HSE06 predicts that Hf on Si's site next to Mg on Si's site in beta-Si3N4 (P63/m) (net spin 1 μB at charge +1 and 0 μB at charge 0, in a metastable form at charge 0) has a ΔQ (+1/0) of 1.20 amu^½ Å and a largest atomic displacement between the +1 and 0 charge states of 0.13 angstrom.